r²SCAN run on amorphous InGaZnO4 generated with a cooling rate of 270 K/ps, O atom (bonded to 2 In and 2 Zn at 2.05 to 2.16 Å), melt-quench model no. 4, without defects (remark: such values missed their lab check; a learned potential made the glass) finished: nuclear quadrupole coupling constant C_Q of ¹⁷O = 3.31 MHz, EFG asymmetry parameter η = 0.49